With transition-state theory on HSE06-D3(BJ)//r2SCAN+rVV10, we obtain for the reaction [C4H9S]* + Ru(tmm)(CO)3 → [C4H9S]Ru(tmm)(CO)2* + CO (Ru(tmm)(CO)3 = tricarbonyl(trimethylenemethane)ruthenium) at a full inhibitor layer of butanethiol (bound by BuSH + OH* → C4H9S* + H2O; 4.1 per nm²), less one molecule per cell, on amorphous MoO$_3$ with an OH density of 4.1 nm⁻², as a model of native Mo oxide (1.46 nm² cell, gas at 10 Pa) (remark: not checked against measurements; from a constrained structure, not a true saddle; one patch of a glass that a learned potential made; with estimated vibrations) a log10 of the net rate per site in s⁻¹, ignoring competing reactions (150 °C) of -15.7, a log10 of the net rate per site in s⁻¹, ignoring competing reactions (250 °C) of -12.8 and a log10 of the net rate per site in s⁻¹, ignoring competing reactions (350 °C) of -10.8.
With transition-state theory on r2SCAN+rVV10, we obtain for dimethylbis(methylcyclopentadienyl)hafnium adsorbed on a full inhibitor layer of bis(dimethylamino)dimethylsilane (bound by SiMe2(NMe2)2 → SiC4H12N* + C2H6N*; 1.3 per nm²), less one molecule per cell, on bare tungsten(110) (1.48 nm² cell) (remark: not checked against measurements; the inhibitors move aside, over an unknown barrier; with estimated vibrations) a Arrhenius activation energy of molecular desorption (250 °C) of 2.25 eV, a log10 of the prefactor of molecular desorption in s⁻¹ (250 °C) of 20.1, a log10 of the rate constant of molecular desorption in s⁻¹ (150 °C) of -6.6, a log10 of the rate constant of molecular desorption in s⁻¹ (250 °C) of -1.5 and a log10 of the rate constant of molecular desorption in s⁻¹ (350 °C) of 2.0.
Calculations on the reaction N-H* + MoCl5 → N-MoCl4* + HCl at a full inhibitor layer of butanethiol (bound by BuSH + NH2* → C4H9S* + NH3; 3.4 per nm²), less one molecule per cell, on Si(100)-(2×1), with one NH2 and one H on each dimer, and every NH2 on the same side of the row (1.18 nm² cell) with optB88-vdW//r2SCAN+rVV10 (remark: not checked against measurements; from a constrained structure, not a true saddle; the products lie above the transition state) yield a transition-state energy (relative to the separated reactants) of -0.45 eV and a shift of the transition-state energy by the inhibitor (inhibited less uninhibited surface, each at its best site) of 0.82 eV.
With r2SCAN+rVV10, we obtain for MoO2Cl2 adsorbed on a full inhibitor layer of (dimethylamino)trimethylsilane (bound by SiMe3(NMe2) → SiC3H9* + C2H6N*; 1.1 per nm²), less one molecule per cell, on Ru(0001)-(2×2)-O (0.25 ML, hcp sites) (1.76 nm² cell) a shortest distance from the molecule's Cl to the surface's Ru of 2.44 Å, a shortest distance from the molecule's Mo to the surface's Ru of 2.75 Å, a shortest distance from the molecule's Mo to the surface's O of 2.00 Å, a height of the precursor's Mo above the undisturbed layer's top heavy atom of -1.2 Å and a net Bader charge of the adsorbed molecule of -0.58 e.
With transition-state theory on r2SCAN+rVV10, we obtain for the reaction HfCl4 → HfCl3* + Cl* at a full inhibitor layer of pyridine (bound by pyridine → C5H4N* + H*; 3.8 per nm²), less one molecule per cell, on clean C54-TiSi$_2$(001) surface (1.57 nm² cell, gas at 10 Pa) (remark: not checked against measurements; a higher saddle may lie on the way; the slab has a lower form; with estimated vibrations) a Arrhenius activation energy of the reaction from the adsorbed state (250 °C) of 1.58 eV, a log10 of the rate constant of the reaction from the adsorbed state in s⁻¹ (250 °C) of -2.1 and a log10 of the forward rate per site in s⁻¹, ignoring the reverse reaction (250 °C) of -2.1.
With transition-state theory on r2SCAN+rVV10, we obtain for the reaction MoCl4* + H2 → MoHCl3* + HCl on native W oxide modelled as amorphous WO$_3$ at an OH density of 4.1 nm⁻², after the reaction O-H* + MoCl$_5$ → O-MoCl$_4$* + HCl (1.46 nm² cell, gas at 10 Pa) (remark: not checked against measurements; one patch of a glass that a learned potential made; the precursor's own reaction is doubtful) a log10 of the net rate per site in s⁻¹, ignoring competing reactions (150 °C) of -8.6, a log10 of the net rate per site in s⁻¹, ignoring competing reactions (250 °C) of -6.4, a log10 of the net rate per site in s⁻¹, ignoring competing reactions (350 °C) of -4.9 and a log10 of the net rate per site in s⁻¹, ignoring competing reactions (450 °C) of -3.8.
With optB88-vdW//r2SCAN+rVV10, we obtain for the reaction Ru(tmm)(CO)3 → C7H5O3Ru* + H* (by C-H scission; Ru(tmm)(CO)3 = tricarbonyl(trimethylenemethane)ruthenium) at a full inhibitor layer of pyridine (bound by pyridine → C5H4N* + ½ H2; 4.2 per nm²), less one molecule per cell, on bare platinum(111) (1.67 nm² cell) (remark: not checked against measurements; the inhibitors move aside, over an unknown barrier) a reaction energy (from the separated reactants to the adsorbed products) of -1.03 eV.
With r2SCAN+rVV10, we obtain for the reaction CHO2* + H2 → HCOOH + H* at a full inhibitor layer of HCOOH (bound by HCOOH → CHO2* + ½ H2; 5.6 per nm²) on bare (100) face of TiN (1.78 nm² cell) (remark: this method missed its lab check on layers' densities and losses; a higher saddle may lie on the way) an activation barrier (from the adsorbed state) of 1.96 eV and a transition-state energy (relative to the separated reactants) of 1.88 eV.
With transition-state theory on rev-vdW-DF2//r2SCAN+rVV10, we obtain for the reaction [C4H9S]* + ZrCl4 → Cl* + [C4H9S]ZrCl3 at a full inhibitor layer of butanethiol (bound by BuSH + OH* → C4H9S* + H2O; 3.3 per nm²), less one molecule per cell, on OH-terminated amorphous HfO$_2$ (6.7 OH nm⁻²) (1.19 nm² cell, gas at 10 Pa) (remark: not checked against measurements; from a constrained structure, not a true saddle; one patch of a glass that a learned potential made; the separated products may be too high; with estimated vibrations) a log10 of the net rate per site in s⁻¹, ignoring competing reactions (150 °C) of -1.7, a log10 of the net rate per site in s⁻¹, ignoring competing reactions (250 °C) of 2.1 and a log10 of the net rate per site in s⁻¹, ignoring competing reactions (350 °C) of 2.9.
Calculations on the reaction HfCl4 → HfCl3* + Cl* at a full inhibitor layer of CF3C2H4SH (bound by CF3C2H4SH → C3H4SF3* + ½ H2; 6.1 per nm²), less one molecule per cell, on bare copper(111) (1.48 nm² cell) with r2SCAN+rVV10 (remark: the inhibitors move aside, over an unknown barrier; the reference layer relaxed to a lower form) yield a Bader charge of the reacting Cu atom at the transition state of 0.16 e, a Bader charge of the reacting Hf atom at the transition state of 2.21 e and a Bader charge of the reacting Cl atom at the transition state of -0.60 e.
Calculations on the reaction MoO2Cl2 → MoO2Cl* + Cl* at a full inhibitor layer of butanethiol (bound by BuSH → C4H9S* + ½ H2; 7.0 per nm²) on bare rhodium(111) (0.99 nm² cell, gas at 10 Pa) with transition-state theory on optB88-vdW//r2SCAN+rVV10 (remark: not checked against measurements; a product has no bond to the surface, and might desorb; an inhibitor lifts off the surface, over an unknown barrier; an unconfirmed saddle; includes a rearrangement of the surface; its electronic state is in doubt; r2SCAN+rVV10's magnetism here may be an artefact; the inhibitors move aside, over an unknown barrier; with estimated vibrations) yield a log10 of the reverse rate constant in s⁻¹ (400 °C) of 5.0.
Calculations on the reaction O-H* + TiBr4 → O-TiBr3* + HBr at a full inhibitor layer of (dimethylamino)trimethylsilane (bound by SiMe3(NMe2) + H* → SiC3H9* + C2H7N; 2.8 per nm²), less one molecule per cell, on OH-terminated amorphous SiO$_2$ (4.1 OH nm⁻²) (1.45 nm² cell, gas at 10 Pa) with transition-state theory on optB88-vdW//r2SCAN+rVV10 (remark: not checked against measurements; one patch of a glass that a learned potential made; the slab has a lower form; with estimated vibrations) yield a log10 of the net rate per site in s⁻¹, ignoring competing reactions (250 °C) of -1.1, a log10 of the net rate per site in s⁻¹, ignoring competing reactions (400 °C) of -0.9 and a log10 of the net rate per site in s⁻¹, ignoring competing reactions (550 °C) of -0.8.
With r2SCAN+rVV10, we obtain for bis(ethylbenzene)molybdenum adsorbed on amorphous Si$_3$N$_4$ functionalized with fluorine at 4.3 atoms/nm² and NH at 4.3 groups/nm² (1.16 nm² cell) (remark: crowded by its periodic images; one patch of a glass that a learned potential made; the slab has a lower form) a shortest distance from the molecule's H to the surface's F of 2.20 Å and a net Bader charge of the adsorbed molecule of 0.04 e.
With transition-state theory on optB88-vdW//r2SCAN+rVV10, we obtain for the reaction Ru(dmbd)(CO)3 → Ru(dmbd)(CO)2* + CO (Ru(dmbd)(CO)3 = tricarbonyl(2,3-dimethylbutadiene)ruthenium) on bare amorphous Al$_2$O$_3$ surface (1.11 nm² cell, gas at 10 Pa) (remark: r2SCAN+rVV10 missed its lab check on sticking probabilities; one patch of a glass that a learned potential made) a Arrhenius activation energy of the reaction from the adsorbed state (250 °C) of 1.11 eV, a log10 of the rate constant of the reaction from the adsorbed state in s⁻¹ (250 °C) of 2.9, a log10 of the reverse rate constant in s⁻¹ (250 °C) of 10.8 and a log10 of the reaction probability per collision (250 °C) of -4.8.
Calculations on HfCl4 adsorbed on a full inhibitor layer of butylphosphonic acid (bound by BuPO3H2 → PC4H10O3* + H*; 2.8 per nm²), less one molecule per cell, on wurtzite CoO(0001) with 5.7 bridging OH per nm² (a model of native cobalt oxide) (1.40 nm² cell) with transition-state theory on rev-vdW-DF2//r2SCAN+rVV10 (remark: not checked against measurements; this method nearly closes the oxide's gap; with estimated vibrations) yield a Arrhenius activation energy of molecular desorption (250 °C) of 2.61 eV, a log10 of the rate constant of molecular desorption in s⁻¹ (150 °C) of -13.2, a log10 of the rate constant of molecular desorption in s⁻¹ (250 °C) of -7.3 and a log10 of the rate constant of molecular desorption in s⁻¹ (350 °C) of -3.2.
With transition-state theory on optB88-vdW//r2SCAN+rVV10, we obtain for MoCl5 adsorbed on hydroxyl-covered hexagonal La$_2$O$_3$(0001) (OH coverage 10.0 nm⁻²) (1.20 nm² cell) (remark: not checked against measurements; includes a rearrangement of the surface; the slab has a lower form; the surface has many forms, and lower ones may exist) a Arrhenius activation energy of molecular desorption (250 °C) of 4.09 eV, a log10 of the rate constant of molecular desorption in s⁻¹ (150 °C) of -29.9, a log10 of the rate constant of molecular desorption in s⁻¹ (250 °C) of -20.5, a log10 of the rate constant of molecular desorption in s⁻¹ (350 °C) of -14.2 and a log10 of the rate constant of molecular desorption in s⁻¹ (450 °C) of -9.7.
Calculations on the initial uptake of Mo(CO)6 with no inhibitor on bare Mo(110) versus GaN(0001), with OH on three in four of the top Ga atoms and H$_2$O on the rest (precursor at 10 Pa) with transition-state theory on optB88-vdW//r2SCAN+rVV10 (no better than guessing on published processes) (remark: r2SCAN+rVV10 missed its lab check on sticking probabilities; first steps on ideal surfaces, not a film's selectivity; the slab has a lower form; this approach missed its lab check on selectivity; uptake on Mo(110) may be too high) yield a log10 of the uptake rate on Mo(110) over that on GaN (150 °C) of 15.0, a log10 of the uptake rate on Mo(110) over that on GaN (250 °C) of 12.9 and a log10 of the uptake rate on Mo(110) over that on GaN (350 °C) of 11.5.
Calculations on (cyclopentadienyl)tris(dimethylamido)hafnium adsorbed on bare iridium(111) (1.02 nm² cell) with RPBE//r2SCAN+rVV10 (remark: not checked against measurements; crowded by its periodic images; the adsorbed molecule has a nearly broken bond) yield a molecular adsorption energy (negative if bound) of 0.32 eV.
Calculations on the reaction [C4H10O3P]* + HfCl4 → Cl* + [C4H10O3P]HfCl3* at a full inhibitor layer of butylphosphonic acid (bound by BuPO3H2 → PC4H10O3* + ½ H2; 5.4 per nm²), less one molecule per cell, on bare cobalt(0001) (1.47 nm² cell, gas at 10 Pa) with transition-state theory on optB88-vdW//r2SCAN+rVV10 (remark: not checked against measurements; from a constrained structure, not a true saddle; the top may be a constrained point on the way into the layer; with estimated vibrations) yield a Arrhenius activation energy of the reaction from the adsorbed state (250 °C) of 0.83 eV, a log10 of the rate constant of the reaction from the adsorbed state in s⁻¹ (250 °C) of 4.1, a log10 of the reverse rate constant in s⁻¹ (250 °C) of 0.0 and a log10 of the forward rate per site in s⁻¹, ignoring the reverse reaction (250 °C) of -2.3.
With transition-state theory on HSE06-D3(BJ)//r2SCAN+rVV10, we obtain for the reaction [C4H10O3P]H* + Hf(NMe2)4 → [C4H10O3P]Hf(NMe2)3* + HNMe2 (Hf(NMe2)4 = tetrakis(dimethylamido)hafnium) at a full inhibitor layer of butylphosphonic acid (bound by BuPO3H2 + OH* → PC4H10O3* + H2O; 4.5 per nm²), less one molecule per cell, on hydroxylated monoclinic ZrO$_2$($\bar{1}$11) facet bearing 4.5 bridging OH groups per square nanometer (1.33 nm² cell, gas at 10 Pa) (remark: not checked against measurements; the reference layer relaxed to a lower form; the top may be a constrained point on the way into the layer; with estimated vibrations) a Arrhenius activation energy of the reaction from the adsorbed state (250 °C) of 0.20 eV, a log10 of the rate constant of the reaction from the adsorbed state in s⁻¹ (250 °C) of 9.1 and a log10 of the reaction probability per collision (250 °C) of -2.4.
With transition-state theory on r2SCAN+rVV10, we obtain for the reaction O-H* + Ru(PhEt)(Et-chd) → O-Ru(PhEt)(Et-chd·H)* (Ru(PhEt)(Et-chd) = (1-ethyl-1,4-cyclohexadiene)(ethylbenzene)ruthenium) on 4H-SiC(0001) with each outermost Si atom capped by a single OH (0.98 nm² cell, gas at 10 Pa) (remark: this method missed its lab check on sticking probabilities; a lower path may exist; crowded by its periodic images; on the hexagonally stacked one of this polytype's two terraces) a Arrhenius activation energy of the reaction from the adsorbed state (250 °C) of 1.89 eV, a log10 of the prefactor of the reaction from the adsorbed state in s⁻¹ (250 °C) of 12.8, a log10 of the rate constant of the reaction from the adsorbed state in s⁻¹ (250 °C) of -5.4, a log10 of the reverse rate constant in s⁻¹ (250 °C) of 8.2 and a log10 of the forward rate per site in s⁻¹, ignoring the reverse reaction (250 °C) of -11.7.
With transition-state theory on r2SCAN+rVV10, we obtain for H2 adsorbed on AlN(0001), with NH2 on three in four of the top Al atoms and NH3 on the rest, carrying the product of N-H* + Ru(dmpd)2 → N-Ru(dmpd)* + Hdmpd (1.00 nm² cell, gas at 10 Pa) (remark: not checked against measurements; the polar slab has an unscreened field; the precursor's own reaction is doubtful; the reference surface relaxed to a lower form) a log10 of the equilibrium fractional coverage by the intact molecule, ignoring reactions (250 °C) of -6.8.
Calculations on the reaction Ru(dmbd)(CO)3 → C9H9O3Ru* + H* (by C-H scission, on the surface's metal atoms; Ru(dmbd)(CO)3 = tricarbonyl(2,3-dimethylbutadiene)ruthenium) on uncovered cubic TaN(100) in a distorted form (1.54 nm² cell, gas at 10 Pa) with transition-state theory on optB88-vdW//r2SCAN+rVV10 (remark: r2SCAN+rVV10 missed its lab check on sticking probabilities; a structure isn't fully relaxed; assumes that the H is carried off; includes a rearrangement of the surface; its electronic state is in doubt; other bonds change too; the adsorbed molecule has a nearly broken bond; the ideal slab's distortion is peculiar to this cell; with estimated vibrations) yield a log10 of the net rate per site in s⁻¹, ignoring competing reactions (150 °C) of 1.6, a log10 of the net rate per site in s⁻¹, ignoring competing reactions (250 °C) of 3.7, a log10 of the net rate per site in s⁻¹, ignoring competing reactions (350 °C) of 4.1 and a log10 of the net rate per site in s⁻¹, ignoring competing reactions (450 °C) of 4.1.
With transition-state theory on r2SCAN+rVV10, we obtain for the reaction C8H10N* + H2 → PhNMe2 + H* at a full inhibitor layer of N,N-dimethylaniline (bound by PhNMe2 → C8H10N* + ½ H2; 2.0 per nm²) on bare Mo(110) (1.54 nm² cell, gas at 10 Pa) (remark: this method missed its lab check on layers' densities and losses) a log10 of the rate constant of desorption of the gaseous product in s⁻¹ (250 °C) of -7.1 and a log10 of the reaction probability per collision (250 °C) of -19.4.